DFT results

With PBEsol, we obtain for a dilute Hf solute in theta-TaN (space group P-6m2) a heat of solution of hafnium on the tantalum sublattice of -1.88 eV, an E_sol(Hf_Ta) at the solubility limit of 0.88 eV and a volume change per Hf atom substituting for Ta of 2.0 Å³.